Task: estimate the SCAN result for orthorhombic Sr₂Ba₂IrRhO₈ (Amm2) (remark: doubtful: it includes the strain energy of another functional's geometry).
Answer: energy of mixing from SrBaRhO4 and SrBaIrO4 in the I4mm structure -11.96 meV/atom